Q: What does r2SCAN give for hcp Ru (101̄2)[12̄10] symmetric tilt grain boundary containing S (on the Ru site under the strongest compression, 1 solute/0.69 nm²) (remark: this method missed its lab check)?
A: The dopant or impurity segregation energy, bulk Ru substitutional site as zero (negative if trapped) is -1.46 eV.